With r2SCAN+rVV10, we obtain for triclinic Mo3N4S7Cl4 (P1) a density of 2.83 g/cm³, an energy above competing phases of 60 meV/atom and a cohesive energy of 4.18 eV/atom. Calculations on orthorhombic HgF2 (Pnma) with hybrid DFT (HSE06) yield a calculated least direct gap of 2.71 eV. Calculations on monoclinic SiS2 (P2_1/c) with hybrid DFT (HSE06) yield a calculated band gap of 3.97 eV. With DFT (r2SCAN), we obtain for tetragonal Sc2NiC2 (P4/mbm) a net moment of 0.00 μB/atom. With r2SCAN+U, we obtain for rhombohedral MoBO3 (R-3c) a largest atomic moment of 1.83 μB, a magnetisation of 0.00 T and a lead of parallel spins over the best other order of -9 meV per magnetic atom. Calculations on monoclinic V2O5 (C2/m) with r2SCAN+rVV10, averaged at 300 K yield a mean hole mass of 3.71 mₑ. With r2SCAN+rVV10, we obtain for trigonal TlAuS2 (P3_121) a density of 8.37 g/cm³ and a cohesive energy of 3.20 eV/atom. With hybrid DFT (HSE06), we obtain for NaN5 (Cm) a net moment of 0.00 μB/atom.